Simulation summary

| Compound | Symmetry | System | Method | Result |
|---|---|---|---|---|
| ordered MoSe0.25Te1.75 | Pm | +0.5% [100] uniaxial strain | PBE+D3(BJ) | longest distance from Se to its first shell of neighbours 2.522 Å; mean transverse strain -0.190 % |
| ordered MoSe0.25S1.75 | Cm | biaxial ε_∥ = +0.75%, (001) plane | PBE+D3(BJ) | longest distance from Se to its first shell of neighbours 2.524 Å; strain normal to the (001) plane -0.270 % |
| Ga6Se7 | P21/m | +0.5% biaxial strain in the (001) plane | PBEsol | longest distance from Se to its first shell of neighbours 2.773 Å; strain normal to the (001) plane -0.507 % |
| NbW3Se8 | Imm2 | -1% biaxial strain in the (010) plane | PBE+D3(BJ) | longest distance from Se to its first shell of neighbours 2.575 Å; strain normal to the (010) plane 0.362 % |
| CuSe2 | Pnnm | - | PBEsol | longest distance from Se to its first shell of neighbours 2.524 Å |
| CuVSSe | Pmm2 | -0.5% biaxial strain in the (001) plane | PBEsol | longest distance from Se to its first shell of neighbours 2.413 Å; strain normal to the (001) plane 0.752 % |
| Sn2CSe6 | C222 | at 4.5 GPa | PBEsol | longest distance from Se to its first shell of neighbours 2.528 Å; change in volume -12.38 % |
| ordered GeS0.25Se0.75 | Pm | +3.6% [100] uniaxial strain | rVV10 | longest distance from Se to its first shell of neighbours 2.639 Å; mean transverse strain -1.040 % |
| ordered MoS0.5Se0.75Te0.75 | Pm | +1.5% [100] uniaxial strain | PBE+D3(BJ) | longest distance from Se to its first shell of neighbours 2.652 Å; mean transverse strain -0.459 % |
| Fe3Se4 | C2/m | +0.8% biaxial strain in the (010) plane | PBEsol | longest distance from Se to its first shell of neighbours 2.523 Å |
| RbBSe3 | P21/c | +1.6% biaxial strain in the (100) plane | r2SCAN | longest distance from Se to its first shell of neighbours 2.091 Å; strain normal to the (100) plane -1.015 % |
| PdSeS | Pca21 | +0.8% biaxial strain in the (001) plane | rev-vdW-DF2 | longest distance from Se to its first shell of neighbours 2.486 Å; strain normal to the (001) plane -3.574 % |
| ordered W0.75Mo0.25Se2 | Pmm2 | biaxial ε_∥ = -1.5%, (010) plane | rev-vdW-DF2 | longest distance from Se to its first shell of neighbours 2.538 Å; strain normal to the (010) plane 0.706 % |
| ordered InTe0.5Se0.25S0.25 | Cm | biaxial ε_∥ = -0.75%, (100) plane | PBE | longest distance from Se to its first shell of neighbours 2.659 Å; strain normal to the (100) plane 0.730 % |
| ordered In0.5Ga0.5Se0.5Te0.5 | Cm | biaxial ε_∥ = +0.75%, (100) plane | PBE+D3(BJ) | longest distance from Se to its first shell of neighbours 2.661 Å; strain normal to the (100) plane -0.579 % |
| TeSe5 | C2 | biaxial ε_∥ = +0.5%, (010) plane | PBEsol | longest distance from Se to its first shell of neighbours 2.665 Å; strain normal to the (010) plane -0.505 % |
| CsGaOSe | Pmm2 | - | PBEsol | longest distance from Se to its first shell of neighbours 2.429 Å |
| Pb2SnSSe2 | Immm | - | PBEsol | longest distance from Se to its first shell of neighbours 3.065 Å |
| ordered Cd0.5Zn0.5Se0.5Te0.5 | Pmm2 | biaxial ε_∥ = +2%, (001) plane | LDA | longest distance from Se to its first shell of neighbours 2.616 Å; strain normal to the (001) plane -2.635 % |
| ordered W0.5Mo0.5Te0.5Se1.5 | P1 | -1% [001] uniaxial strain | r²SCAN+rVV10 | longest distance from Se to its first shell of neighbours 2.542 Å; mean transverse strain 0.222 % |
| HgSnSeTe | Ima2 | 6 GPa | PBE | longest distance from Se to its first shell of neighbours 3.002 Å; change in volume -16.23 % |
| W4Se5Te3 | Cm | +0.8% biaxial strain in the (100) plane | PBE+D3(BJ) | longest distance from Se to its first shell of neighbours 2.558 Å; strain normal to the (100) plane -0.330 % |
| Se | Pmma | +1.5% biaxial strain in the (010) plane | PBEsol | longest distance from Se to its first shell of neighbours 3.102 Å; strain normal to the (010) plane -0.458 % |
| VPt2Se4Te2 | C2/m | -1.6% [010] uniaxial strain | PBE+D3(BJ) | longest distance from Se to its first shell of neighbours 2.563 Å; mean transverse strain 0.620 % |